* Al2GaAu3 [P21/m, monoclinic], neutral Ga(i) defect, 24-atom simulation cell: HSEsol density of states N(E) averaged over approximately EF ± 0.4 eV 0.184 states/eV per atom
* AuCuGa2O4 [P-6m2]: MACE-MPA-0+D3(BJ) (machine-learned potential) volume 12 Å³/atom
* NiTaSi [R-3m, rhombohedral], (10-11) face, 9.9 Å thin film: r2SCAN meta-GGA work function 4.8 eV
* MoNbSe4 [Pmma, orthorhombic]: rVV10 density of states N(E) averaged over approximately EF ± 0.4 eV 0.611 states/eV per atom, modulus of rigidity (Hill average) 24.40 GPa, VRH Young's modulus 62.48 GPa, Poisson's ratio (Voigt–Reuss–Hill average) 0.281